Computed values

Within PBEsol, a Fe_Co center in CoAl5 in I4/mcm (1 in 4) is found to have a substitution energy of 0.4 eV. Within SevenNet-0 (machine-learned potential), an In_Ag center in SrAg2GaSn in I4mm (1 in 10) is found to have a substitution energy of 0.0 eV. K substituting for Ba in BaMg2Si2 in I4/mmm (1 in 5) was studied in r2SCAN+SOC, where its substitution energy equals 1.3 eV. Within PBEsol, La substituting for Sc in ScCu2O4 in C2/c (1 in 4) (remark: doubtful: it relaxed to a cell whose proportions differ from the given one's by over 8%) is found to have a substitution energy of 0.1 eV. Within SevenNet-0 (machine-learned potential), a Ge_As center in CuAsSe in Pnma (1 in 8) is found to have a substitution energy of -0.1 eV. Within PBEsol, As substituting for Te (site 3 of 3) in HfSnS2Te2 in Cm (1 in 12) is found to have a substitution energy of 1.0 eV. A Cd_In center (site 2 of 4) in In3GaAs4 in Amm2 (1 in 12) was studied in r2SCAN, where its substitution energy equals 0.9 eV. Ba substituting for Sr in SrHg3 in P63/mmc (1 in 6) was studied in r2SCAN, where its substitution energy equals -0.1 eV.